DFT results

Q: What does DD-PBE0 give for a doubly H-occupied O vacancy in amorphous InGaZnO4 (site mean, E_F set to the CBM, μ values = ½E(O2) and ½E(H2)) (remark: a learned potential made the glass; not checked against measurements; some of its traps are shallow in r2SCAN, and may ionise in a larger cell)?
A: The formation energy (charge 0) is 3.82 eV.